[r²SCAN] Ba2MgPt2 (space group Immm): ε″ (interband, 0.5 eV) = 29, ε″ (interband, 0.75 eV) = 27, ε″ (interband, 1 eV) = 20, ε″ (interband, 1.25 eV) = 18, ε″ (interband, 1.5 eV) = 15, ε″ (interband, 2 eV) = 9.9
[r²SCAN+U] bismuth zinc cobalt oxide BiZnCoO₅ (space group P2₁/c): magnetic moment = 0.00 Bohr magnetons per atom
[r²SCAN+rVV10 shifted to the HSE06 gap] C₁₅H₁₁BrN₂O (space group P1̄): direct optical absorption onset E_onset at 1 μm⁻¹ = 3.82 eV, calculated energy difference ΔE (absorption onset minus band gap) = 0.09 eV, direct optical absorption onset E_onset at 10 μm⁻¹ = 3.86 eV, direct absorption coefficient at 589 nm = 0.00 per μm, limiting efficiency of a 0.5-micrometre-thick solar cell based on the direct absorption spectrum = 0.2 %
[r²SCAN+rVV10] rubidium neptunium chloride Rb₂NpCl₆ (space group Fm3̄m): Js = 0.13 T
[r²SCAN] intermetallic Zn₇Al₃ (space group C2/m): Re(ε) at 633 nm = -25, imaginary permittivity ε″ at 633 nm = 7.6
[r²SCAN] ZnP2 (space group Pna21): mean Bader basin volume V_Bader of Zn = 15.2 Å3, mean Bader basin volume V_Bader of P = 21.9 Å3
[r²SCAN+rVV10] C₅H₁₅Cl₂NPW (space group P1̄): Vzz(N) = 3.79 ×10²¹ V/m², EFG asymmetry parameter η at the N site = 0.49, unsigned quadrupole coupling constant (QCC) of N = 1.87 MHz, highest pure quadrupole resonance frequency of nitrogen = 1.63 MHz, Vzz(W) = 44.7 ×10²¹ V/m², EFG asymmetry parameter η at the W site = 0.84
[r²SCAN] intermetallic La₂MgAl₇ (space group P4̄m2): elastic modulus c11 = 100 GPa, elastic modulus c12 = 44.4 GPa, elastic modulus c13 = 54.9 GPa, elastic modulus c33 = 109 GPa, elastic modulus c44 = 36.4 GPa, elastic modulus c66 = 46.9 GPa